Q: What does LDA give for a (11-20)-oriented surface of ordered In<sub>0.75</sub>Al<sub>0.25</sub>As<sub>0.5</sub>Sb<sub>0.5</sub> (P3m1, #156) (t<sub>film</sub> = 8.8 Å)?
A: The theoretical energy band gap is 1.0 eV.